1. normal spinel Al2MgO4, point defect In_{Mg}: r²SCAN with HSE06 band edges (remark: this method missed its lab check) max. stable charge state q 1 e, lowest charge state that is stable -1 e
2. ordered In0.125Al0.875N (space group #8), point defect La_{In}, alloy with ordered site occupancies: DD-RSH-CAM (remark: a charge may not be stable) max. stable charge state q 2 e, lowest charge state that is stable 0.00 e
3. 3C-SiC (space group #216), point defect Cu_{i}: DD-RSH-CAM (remark: a lower state may be missing; this method missed its lab check) max. stable charge state q 1 e, lowest charge state that is stable 0.00 e
4. Cu on Ga's site in free-standing monolayer GaS: dielectric-dependent range-separated hybrid r²SCAN upper limit of the stable charge-state range 1 e, stable charge state, min. -2 e